Rb₄CuAgP₂ [Cm] by DFT-LDA (remark: doubtful: it includes the strain energy of another functional's geometry) -> energy per atom referenced to the C2/m-ordered phase with 100% unlike pairs 1.847 meV per atom
K₄CdZnSn₂ [Cm] by PBE0 (remark: doubtful: it includes the strain energy of another functional's geometry) -> energy per atom referenced to the C2/m-ordered phase with 100% unlike pairs -0.840 meV per atom